DFT results

bare Ni(111), surface Ni atom (bonded to H and 9 Ni; level with the adsorbate-free surface's top heavy atom; one of 2 alike) beside the adsorbed product of the step N2H4 → NHNH2* + H* (N2H4 dissociates at a bond to H), coverage 1.20 per nm² / RPBE ΔSCF on r²SCAN+rVV10 geometries (remark: its calibration, in a metal, may not carry over; the product may have lower forms; about the mean of a spin-split line) / Ni 2p3/2 binding energy (referenced to the Fermi level, calibrated to one measured line) 851.89 eV
bare NiSi(010), in the setting Pnma, whose b is the shortest axis, surface Ni atom (bonded to 4 Si, and to 2 C of the adsorbate; 0.2 Å above the adsorbate-free surface's top heavy atom) beside reacted Pt(MeCp)Me3 (split into C2H6Pt (on Ni and Si), C6H7 (on Ni and Si) and CH3 (on Si)), coverage 0.89 per nm² / r²SCAN ΔSCF on r²SCAN+rVV10 geometries (remark: its lab check passed, but had no case like this; the thin slab distorts; the surface is metastable, as it has a lower form; its calibration, in a metal, may not carry over; other products may be lower) / Ni 2p3/2 binding energy (referenced to the Fermi level, calibrated to one measured line) 853.00 eV